Computed values

Compound & Space group & System & Method & Strain-induced change in total energy [meV per atom] & Average in-plane normal stress (+ tensile, − compressive) [GPa] \\
\hline
tetragonal ordered Mg$_{0.25}$Cd$_{0.25}$Zn$_{0.5}$S & P$\bar{4}$2m, No. 111 & +1% (001) biaxial strain & DFT-PBEsol & 0.891 & 0.663 \\
cubic GaCa$_{3}$O & Pm$\bar{3}$m, No. 221 & +1.6% biaxial (001) strain at constant perpendicular cell length & MACE-MPA-0 (machine-learned potential) & 4.048 & 1.764 \\
Sr2TeI2 & P-3m1 & +2% biaxial strain in the (0001) plane, other dimensions held & r2SCAN+D3(BJ) & 4.706 & 0.857 \\
triclinic BiLi$_{2}$RbBr$_{3}$Cl$_{3}$ & P1, No. 1 & -0.5% (100) biaxial strain & DFT (LDA) & 0.123 & -0.141 \\